Simulation summary

formula  space group  case  method  remark  result
Rb4GaVF12 (rubidium gallium vanadium fluoride)  P-3m1, #164  +3% uniaxial strain along [0001]  PET-MAD-S 1.6 (machine-learned potential)  -  energy relative to the unstrained structure 0.909 meV per atom; uniaxial stress (tension positive) 0.552 GPa
MoCo2B3 (molybdenum cobalt boride)  Pmc2_1, #26  -  GGA-PBE  -  magnetization M 0.2 Bohr magnetons per atom
IrCo2Al intermetallic  Immm, #71  -0.5% uniaxial strain along [100]  GGA-PBEsol  doubtful: the average over energy may be far from the value at the Fermi level itself, and can even change the other way  density of states within about 0.2 eV of the Fermi energy 1.042 states/eV per atom
ordered Hg0.5Cd0.5Se0.5Te0.5  Amm2, #38  -  GGA-PBEsol  -  formation enthalpy -0.2 eV/atom
Li2Nb4O11 (lithium niobium oxide)  C2/m, #12  at 12 GPa  rev-vdW-DF2  doubtful  hole conductivity effective mass (directional harmonic mean) 3.561 m₀
LaSH  P4/nmm, #129  -  SevenNet-0 (machine-learned potential)  -  Hill-averaged shear modulus G_H 35.18 GPa; aggregate Young's modulus Y (VRH) 92.29 GPa; C11 139.0 GPa; C12 59.02 GPa; C13 61.37 GPa; C33 101.5 GPa
ordered Sc0.5Ga0.5N  P3m1, #156  -  SevenNet-0 (machine-learned potential)  without LO-TO splitting  highest-frequency Γ mode without LO–TO splitting 610 cm^-1
Sr2AlNbO6 (strontium aluminum niobium oxide)  P4/mmm, #123  -  GGA-PBE  -  average volume per atom 12 Å^3/atom